First-principles data

| Compound | Symmetry | System | Method | ΔE vs. the undeformed cell [meV/atom] | σ_uniaxial (tensile > 0) [GPa] |
|---|---|---|---|---|---|
| rutile SnO2 | P42/mnm | +1.2% uniaxial strain along [001] | r2SCAN meta-GGA | 1.675 | 3.816 |
| Cs2SiS3 | C2/m, monoclinic | -0.75% uniaxial strain along [010] | r2SCAN meta-GGA | 0.197 | -0.252 |